DFT results

Na$_{3}$Sr$_{3}$SbAs$_{2}$ (space group P-62m) | r²SCAN+rVV10 | density-of-states mass of conduction electrons 0.23 m_e | conduction band effective density of states N$_{c}$ at 300 K 2.8e+18 cm⁻³ | energy difference between the first and second conduction bands 0.41 eV | effective mass of a hole (m*$_{h}$) 0.59 m_e | valence band DOS mass 0.87 m_e | effective density of states in the valence band at 300 K 2e+19 cm⁻³
GdY$_{3}$S$_{6}$ (space group P2$_{1}$/m) | r2SCAN meta-GGA | average QTAIM atomic volume of Gd 16.9 Å³ | average QTAIM atomic volume of Y 14.4 Å³ | average QTAIM atomic volume of S 29.0 Å³
Pd$_{3}$Zn$_{10}$ (space group Cm) | r2SCAN meta-GGA | density of states at the Fermi level 0.26 per eV per atom
RbPoS$_{3}$ (space group P-1) | HSE06 hybrid DFT | theoretical E$_{g}$ (direct) 1.67 eV | theoretical fundamental gap including spin–orbit effects 1.40 eV | theoretical minimum direct band gap with spin-orbit coupling 1.47 eV